Computed values

r2SCAN meta-GGA run on Mg3Cd2Zn3S8 [Cmm2] finished: mass per unit volume = 3.531 g/cm3, mean nearest-neighbour (NN) spacing = 2.402 angstrom, unit-cell parameter a = 7.923 angstrom, b-axis lattice constant = 7.924 angstrom, c-axis length = 11.24 angstrom, average of the 4 shortest interatomic distances from the S site = 2.431 angstrom
mBJ run on scandium lead tantalum oxide ScPb₂TaO₆ [Pmm2] finished: computed direct gap Eg,dir = 3.826 eV